First-principles data

| Compound | System | Theory | Remark | log10(r_net / s⁻¹) per site at 150 °C, competing reactions neglected | log10(r_net / s⁻¹) per site at 250 °C, competing reactions neglected | log10(r_net / s⁻¹) per site at 350 °C, competing reactions neglected |
|---|---|---|---|---|---|---|
| a-SiO₂ with a surface OH coverage of 4.1 per nm² | reaction Ru(tmm)(CO)3 → Ru(tmm)(CO)2* + CO (Ru(tmm)(CO)3 = tricarbonyl(trimethylenemethane)ruthenium) at a full inhibitor layer of methanesulfonic acid (bound by MeSO3H + OH* → CH3SO3* + H2O; 3.4 per nm²), 1.45 nm² periodic slab, gas held at 10 Pa | transition-state theory on optB88-vdW//r²SCAN+rVV10 | not checked against measurements; from a constrained structure, not a true saddle; one patch of a glass that a learned potential made; the constraint may raise the top; the slab has a lower form; with estimated vibrations | -30.6 | -25.1 | -21.3 |